Computed values

Formula  Symmetry  Method  Result
BiHgBr5  C2/c  r2SCAN+rVV10  volume per atom 34.4 A^3/atom
BaSr12Ca6  R-3  r²SCAN  logarithmic derivative of the magnetic moment with respect to volume 1.85; K 12.9 GPa
La3PdZn3  Imm2  r²SCAN  ωp 2.69 eV; root mean square (RMS) electron velocity on the Fermi surface 2.60 ×10⁵ m/s; ρλ 19.7 ×10⁻¹⁶ Ω m²; plasma frequency along the direction where it is lowest 2.08 eV; plasma frequency along the direction where it is highest 3.08 eV; figure of merit ρλ along the optimal transport axis 15.2 ×10⁻¹⁶ Ω m²
aluminum niobate (AlNbO4)  F-43m  r2SCAN shifted to the HSE06 gap  static index of refraction (electronic only) 1.54; electronic dielectric constant 2.36; RI at 589 nm 1.56; constringence 36; photon energy at which the direct absorption coefficient reaches 1 μm⁻¹ 6.58 eV; calculated optical absorption onset relative to Eg 0.00 eV